Calculated properties

Q: What does rev-vdW-DF2 give for the reaction HF* + O* → OH* + F* on Si-terminated tetragonal WSi2(112) (remark: the saddle is mainly another motion than the bond's breaking)?
A: The F-H distance in the transition state (breaking bond) is 0.96 Å, the H-O distance in the transition state (forming bond) is 1.62 Å, the magnitude of the transition state's imaginary frequency (rigid slab) is 26 cm-1, the net Bader charge on the adsorbate in the transition state is -1.67 e and the zero-point correction to the forward barrier is 0.03 eV.

Q: What does ωB97X-D3(BJ) give for the product complex of the gas-phase reaction Al(CH3CH(CH3)O)(CH3)2 + SiH(OSiH3)3 → AlH(CH3CH(CH3)O)(CH3) + Si(CH3)(OSiH3)3 (singlet; second reactant: a molecular model of a hydride; surface modeled: silica)?
A: The Si-C distance (bond that the reaction forms) is 1.83 Å and the Si-C Mayer bond order (bond that the reaction forms) is 1.25.

Task: estimate the r2SCAN ΔSCF on r2SCAN+rVV10 geometries result for a Cl atom (bonded to Si, and to Ti of the surface; Cl-Si 2.12 Å, Cl-surface Ti 2.77 Å) of intact adsorbed Si(nPr)Cl3 on pristine TiN(100) (adsorption density 0.86 nm⁻²) (remark: its lab check passed, but had no case like this; at best metastable, as a reacted form is lower; a bond of the surface opens).
Answer: core-level Cl 2p3/2 binding energy (from the Fermi level, calibrated to one measured line) 200.55 eV

Q: What does PBEsol ΔSCF on r2SCAN+rVV10 geometries give for a surface O atom (bonded to 2 H and 2 Al; donating an H bond to Br, donating 2 H bonds to O; level with the adsorbate-free surface's top heavy atom) beside reacted HBr (split into Br (with no bond to the surface) and H (on O)) on hydroxylated alpha-phase Al<sub>2</sub>O<sub>3</sub> (0001) with 15.3 × 10¹⁴ bridging OH groups per cm² (adsorption density 0.73 nm⁻²) (remark: its lab check passed, but had no case like this; other products may be lower)?
A: The core-level O 1s binding energy (from the vacuum level of the adsorbate-free surface, calibrated to one measured line) is 537.35 eV and the core-level O 1s binding-energy shift (relative to the substrate's own line) is 3.01 eV.